First-principles data

Formula  Space group  Case  Theory  Remark  ¹⁷O C_Q [MHz]  Voronoi atomic spin population ρ [electrons]
monoclinic HfO2  P2_1/c  In_Hf-Vac_O pair, charge 0, spin 1/2, on the O site with 3 Hf at a mean 2.08 Å, about C1 symmetry, nucleus: O with 2 Hf at 1.99 to 2.03 Å and 1 In at 2.21 Å, 2.21 Å from the atom with the most spin  r²SCAN on HSE06 geometries  this charge is never the stable one  -1.91  0.083
α-quartz SiO2  P3221  B on Si's site next to N on O's site, charge 0, spin 1, about C1 symmetry, nucleus: O with 2 Si at 1.59 to 1.62 Å, 2.73 Å from the atom with the most spin  r²SCAN on HSE06 geometries  the ground state is unsure; HSE06, which gave the structure, may spread the hole too far  -5.11  0.033